Simulation summary

- Zn at the (10-13)[1-210] symmetric tilt grain boundary in hcp Ru, most stable site, one solute atom per 0.67 nm²: r2SCAN meta-GGA distance from the Zn solute to the nearest Ru atom 2.52 angstrom, Bader charge of the Zn solute 0.28 e, volume of the Voronoi polyhedron around the Zn solute 14.3 Å3